{"formula": "tetragonal CoPtNi₆", "sg": "P4/mmm, no. 123", "xc": "GGA-PBE", "formation energy from the elements [eV atom⁻¹]": -0.03}
{"formula": "orthorhombic indium monotelluride", "sg": "Pnnm, no. 58", "xc": "WC", "lowest zone-center optical phonon frequency (negative if imaginary) [cm⁻¹]": 22.95}
{"formula": "CdPb₅O₆", "case": "sheet, -0.5% in-plane uniaxial strain perpendicular to the shortest lattice vector", "xc": "HSE06@PBE", "electron affinity [eV]": 2.11}
{"formula": "monoclinic Hf₃NbTi₂C₆", "sg": "C2/m, no. 12", "case": "(001) in-plane biaxial strain of +1%", "xc": "GGA-PBE", "longest Ti–neighbour distance in the first coordination sphere [Å]": 2.254, "lattice strain perpendicular to the (001) planes [%]": -0.531}